Calculated properties

| Formula | Symmetry | Method | Result |
|---|---|---|---|
| monoclinic MnPSe4 | C2/m, no. 12 | r2SCAN+rVV10 | bulk modulus B 39 GPa |
| hexagonal VAuS2 | P63/mmc, no. 194 | r²SCAN | electron DOS effective mass 0.79 m0; conduction band effective density of states N_c at room temperature 1.8e+19 cm⁻³; CB1–CB2 separation within the CBM spin channel 0.11 eV; hole eff. mass 1.8 m0; density-of-states mass m_d* for holes 4.8 m0; effective density of states in the valence band at room temperature 2.7e+20 cm⁻³ |
| Na5TlF6 | C2/m | r²SCAN | energy offset between the first and second valence bands 2.05 eV |
| triclinic (C6H10O4N2)Cl2 | P-1, no. 2 | r2SCAN+rVV10 | V_zz(N) 2.54 ×10²¹ V/m²; N quadrupolar asymmetry parameter η_Q 0.10; absolute value of the nuclear quadrupole coupling constant of nitrogen 1.26 MHz; highest nuclear quadrupole resonance frequency of nitrogen 0.974 MHz; V_zz(Cl) 2.27 ×10²¹ V/m²; Cl quadrupolar asymmetry parameter η_Q 0.76 |